DFT results

crystal, system, method, result
the product complex of the gas-phase ligand exchange ZrCl4 + Al(N(CH3)2)3 → Zr(N(CH3)2)Cl3 + Al(N(CH3)2)2Cl, singlet, ωB97X-D3(BJ), length of the Zr–Cl bond that is cleaved in the reaction 3.97 Å; Zr-Cl Mayer bond order (bond broken by the reaction) 0.00; length of the Al–N bond that is cleaved in the reaction 1.93 Å; Al-N Mayer bond order (bond broken by the reaction) 0.61; zirconium–nitrogen distance for the bond that the reaction forms 2.25 Å; Mayer bond order for the zirconium–nitrogen bond established in the course of the reaction 0.60
gaseous ZrCl3(hmds)⁻, "doublet, anion of: (bis(trimethylsilyl)amido)trichlorozirconium", ωB97X-D3(BJ), center–ligand internuclear distance R(Zr–Cl) 2.444 Å; distance between the zirconium and nitrogen atoms 2.089 Å; smallest chlorine–zirconium–chlorine angle 99 °; largest Cl–Zr–Cl bond angle 135 °; min ∠Cl-Zr-N 99 °; θ_max(Cl–Zr–N) 125 °